Relaxed structures from a DFT study of these cases:
- the reaction In* + 3 F* → In vacancy + InF3(g) at a top In atom (originally bonded to 3 O and 3 F) on fluorinated bixbyite In2O3(111), with 3.4 F per nm²
- the reaction In* + 3 F* + 2 THF(g) → In vacancy + InF3(THF)2(g) at a top In atom (originally bonded to 3 O and 3 F) on fluorinated bixbyite In2O3(111), with 3.4 F per nm²
- a top In atom (originally bonded to 3 O and 3 F) carrying 1 THF on fluorinated bixbyite In2O3(111), with 3.4 F per nm²

They can include metastable forms and reference structures, such as a clean host or a free molecule. Learned potentials proposed many of the starting structures, and made any amorphous part.

A molecule (C8F3H16InO2), relaxed in r2SCAN+rVV10:
30
C8F3H16InO2
In -0.436 0.031 -0.95
F -0.893 1.847 -1.548
F -0.598 -1.776 -1.709
F 0.389 0.027 0.858
O -2.503 -0.18 -0.094
C -2.774 -1.411 0.625
C -2.363 -1.121 2.065
C -2.496 0.416 2.197
C -2.916 0.883 0.804
H -2.212 -2.198 0.126
H -3.846 -1.607 0.533
H -2.995 -1.66 2.77
H -1.328 -1.415 2.228
H -3.235 0.708 2.944
H -1.535 0.848 2.47
H -4.002 0.976 0.711
H -2.44 1.796 0.453
O 1.565 0.236 -1.952
C 2.496 -0.856 -1.734
C 3.263 -0.474 -0.471
C 3.147 1.069 -0.405
C 2.311 1.438 -1.628
H 1.904 -1.767 -1.666
H 3.146 -0.904 -2.613
H 2.791 -0.916 0.405
H 4.296 -0.816 -0.522
H 2.633 1.361 0.508
H 4.118 1.563 -0.433
H 1.581 2.23 -1.475
H 2.932 1.674 -2.497

A molecule (C8F3H16InO2), relaxed in r2SCAN+rVV10:
30
C8F3H16InO2
In -0.366 -0.125 0.212
F -1.238 -0.112 -1.557
F -1.045 -1.133 1.757
F 1.3 0.935 0.323
O -1.491 1.699 0.869
C -1.318 2.052 2.274
C -0.436 3.28 2.244
C -0.981 4.014 1.018
C -1.233 2.879 0.038
H -0.9 1.183 2.778
H -2.308 2.266 2.685
H -0.507 3.865 3.16
H 0.603 2.985 2.083
H -1.914 4.526 1.265
H -0.284 4.748 0.613
H -0.352 2.666 -0.57
H -2.101 3.02 -0.604
O 0.79 -1.929 -0.461
C -0.002 -3.116 -0.712
C 0.978 -4.078 -1.375
C 2.052 -3.156 -2.006
C 1.587 -1.746 -1.658
H -0.397 -3.438 0.249
H -0.824 -2.843 -1.382
H 1.429 -4.738 -0.635
H 0.476 -4.699 -2.116
H 2.132 -3.287 -3.084
H 3.03 -3.356 -1.57
H 0.943 -1.319 -2.433
H 2.377 -1.043 -1.403
